DFT results

DFT-PBEsol run on BaOsSbO6 [P312] finished: formation energy = -1.73 eV atom⁻¹
DFT-r2SCAN run on In2Ga5N7 [R3m] finished: V/N = 12.6 Å³/atom
HSEsol run on Co5Ni [Cmmm], -0.8% uniaxial strain along [100] finished: V/N = 10.9 Å³/atom
mBJ run on cubic SnTe, +1.5% strain along [111], no Poisson relaxation finished: median energy of optical excitations = 1.614 eV